Computed values

Calculations on NbMoNi4Si6 [#6] with r2SCAN yield a mean bond length at the Mo site for 10-fold coordination of 2.635 angstrom and a mean bond length at the Nb site for 10-fold coordination of 2.654 angstrom.